DFT results

r2SCAN-L predicts that CuTi₅Sb₂ [I4/mcm] has an electronic DOS in a window of about ±0.4 eV centered on the Fermi energy of 1.146 states/eV per atom.
r2SCAN+rVV10+SOC predicts that a Ge_C center (site 1 of 6) in MoTiSiC₃ [P3m1] (1 in every 18 substituted) has an electronic DOS in a window of about ±0.4 eV centered on the Fermi energy of 0.231 states/eV per atom.
HISS predicts that a neutral Vac_Se center (site 2 of 3) in Hf₂Se₃Te [C2/m] (24-atom supercell) has an electronic DOS in a window of about ±0.4 eV centered on the Fermi energy of 0.148 states/eV per atom.
r2SCAN gives an Y_Hf center (13-fold site) in AuRhHf₄ [P4/mmm] (1 in every 16 substituted) an electronic DOS in a window of about ±0.4 eV centered on the Fermi energy of 0.634 states/eV per atom.
optB86b-vdW gives WTaSe₄ [Pmma] an electronic DOS in a window of about ±0.4 eV centered on the Fermi energy of 0.488 states/eV per atom.
r2SCAN predicts that a Te_Se center (next to 1 Mn, 1 Nb and 2 V) in MnVNbSe₄ [P1] (1 in every 16 substituted) (remark: doubtful: the cells may differ in a second way, such as a distortion that only some of them made, so their differences needn't come from the stated change) has an electronic DOS in a window of about ±0.4 eV centered on the Fermi energy of 0.227 states/eV per atom.
HSE12s gives an Au_Ni center in Al₆Cu₃Ni₂Co [Cmmm] (1 in every 4 substituted) an electronic DOS in a window of about ±0.4 eV centered on the Fermi energy of 0.160 states/eV per atom and a spin polarisation near the Fermi level of -16.04 %.
PBEsol gives a neutral Sr_Ca center in AuCaSrSi₃ [Fmmm] (24-atom supercell) an electronic DOS in a window of about ±0.4 eV centered on the Fermi energy of 0.244 states/eV per atom.
r2SCAN+rVV10+SOC gives a neutral Vac_Ca center (site 2 of 3) in Ag₆Ca₅Sr [P2/m] (24-atom supercell) an electronic DOS in a window of about ±0.4 eV centered on the Fermi energy of 0.578 states/eV per atom.
optB88-vdW predicts that Sn substituting for Se (site 2 of 2) in 4Hb-TaSe2 [P63/mmc] (1 in 24) has an electronic DOS in a window of about ±0.4 eV centered on the Fermi energy of 0.563 states/eV per atom.
TPSS predicts that NiAs-type titanium(II) sulfide has an electronic DOS in a window of about ±0.4 eV centered on the Fermi energy of 0.596 states/eV per atom.
BLYP predicts that V7Sn [I4/mmm] has an electronic DOS in a window of about ±0.4 eV centered on the Fermi energy of 1.258 states/eV per atom.
MS-B86bl predicts that a Nb_Ti center in Sn₃TiSr [P6₃/mmc] (1 in every 6 substituted) has an electronic DOS in a window of about ±0.4 eV centered on the Fermi energy of 0.537 states/eV per atom.
r2SCAN+D3(BJ)+SOC gives a Ga_Sn center in orthorhombic SnPd₂ (1 in every 8 substituted) an electronic DOS in a window of about ±0.4 eV centered on the Fermi energy of 0.316 states/eV per atom.
MS0 predicts that a neutral Oᵢ center in CuPdSc₂ [Fm3̄m] (32-atom supercell) has an electronic DOS in a window of about ±0.4 eV centered on the Fermi energy of 0.607 states/eV per atom.
BEEF-vdW predicts that Sn4BiAs2 [C2/m] has an electronic DOS in a window of about ±0.4 eV centered on the Fermi energy of 0.396 states/eV per atom.
vdW-DF2 gives a neutral Si vacancy (3-fold site) in Sr3Si5 [P31m] (48-atom cell) an electronic DOS in a window of about ±0.4 eV centered on the Fermi energy of 0.354 states/eV per atom.
optB88-vdW predicts that Ti substituting for Y in YCu2Zn3 [P6/mmm] (1 in 6) has an electronic DOS in a window of about ±0.4 eV centered on the Fermi energy of 0.468 states/eV per atom.
PBEsol gives a Ga_Si center (4-fold site) in Pt₂PuSi₂ [Cmme] (1 in every 12 substituted) (remark: not the ground state) an electronic DOS in a window of about ±0.4 eV centered on the Fermi energy of 1.768 states/eV per atom, a spin polarisation near the Fermi level of 70.75 % and a total magnetic moment per cell of 31.98 μB.
MS1 predicts that In₂Cu₃ [P3̄m1] has an electronic DOS in a window of about ±0.4 eV centered on the Fermi energy of 0.230 states/eV per atom.
OFR2 predicts that a neutral Oᵢ center in ZrScMg [P4/nmm] (24-atom supercell) has an electronic DOS in a window of about ±0.4 eV centered on the Fermi energy of 0.902 states/eV per atom.
r2SCAN+SOC predicts that PtSn₂TiSe₈ [P2/m] has an electronic DOS in a window of about ±0.4 eV centered on the Fermi energy of 0.234 states/eV per atom.
vdW-DF2 predicts that a Tl_In center in ReInBa₂O₆ [Fm3̄m] (1 in every 4 substituted) has an electronic DOS in a window of about ±0.4 eV centered on the Fermi energy of 0.359 states/eV per atom, a spin polarisation near the Fermi level of 11.40 %, a total magnetic moment per cell of 2.967 μB and a maximum local spin moment of 2.021 μB.
vdW-DF gives Al₄Cu₂Rh [Cmmm] an electronic DOS in a window of about ±0.4 eV centered on the Fermi energy of 0.233 states/eV per atom.
OFR2 predicts that vanadium diboride [P3̄m1] has an electronic DOS in a window of about ±0.4 eV centered on the Fermi energy of 0.393 states/eV per atom.
MS-PBEl predicts that O substituting for B in YbB2 [P6/mmm] (1 in 36) has an electronic DOS in a window of about ±0.4 eV centered on the Fermi energy of 0.286 states/eV per atom.
PBEsol+U gives VWO₄ [P4̄2₁m] an electronic DOS in a window of about ±0.4 eV centered on the Fermi energy of 0.378 states/eV per atom.
PBEsol predicts that an Au_Cu center in CuAg₃ [P4/nmm] (doped with 12.5% gold) has an electronic DOS in a window of about ±0.4 eV centered on the Fermi energy of 0.293 states/eV per atom.
r2SCAN+SOC gives Pt₄Ti₃ZrSi₄ [Pm] an electronic DOS in a window of about ±0.4 eV centered on the Fermi energy of 0.368 states/eV per atom.
mBEEF gives AgTmSe₂ [P2₁2₁2₁] an electronic DOS in a window of about ±0.4 eV centered on the Fermi energy of 0.742 states/eV per atom, a spin polarisation near the Fermi level of -56.37 % and a maximum local spin moment of 1.707 μB.
LDA (VWN) gives In₄Au₂TiZr [Cmmm] an electronic DOS in a window of about ±0.4 eV centered on the Fermi energy of 0.500 states/eV per atom.
HSE06 gives a neutral Vac_C center (next to 6 Hf) in MoHf₃C₂Si₂ [P3m1] (32-atom supercell) an electronic DOS in a window of about ±0.4 eV centered on the Fermi energy of 0.285 states/eV per atom.